First-principles data

1. trigonal silicon carbide (SiC) [#156], Br atom occupying a C lattice site (site 5 of 5), 1 in 20: r²SCAN cell length a 3.115 Å, c lattice constant 12.78 Å, average distance from the impurity site to the 4 nearest atoms 2.427 Å, volume change per atom 4.052 %
2. monoclinic TiTaO4 [#14], (010)-oriented surface, 9.4 Å film: r2SCAN+rVV10 E_vac − E_VBM 4.60 eV